Crystal, Functional, Remark, "E_b at the lowest-energy site, relative to the free atom (positive = bound) [eV]", "Energy at the top of the pass-through barrier, relative to the atom far from the sheet [eV]", Energy of the most strongly bound site measured from the adatom state on the pristine sheet [eV], Energy of the penetration transition state referenced to the adatom on the pristine sheet [eV]
"single Ru adatom on suspended single-layer 1H-MoS₂ containing one S vacancy in its upper face, at 2% biaxial tension", rev-vdW-DF2 on r²SCAN+rVV10 geometries, the same calculation in r2SCAN+rVV10 missed its lab check, 5.14, -2.22, -1.85, 1.07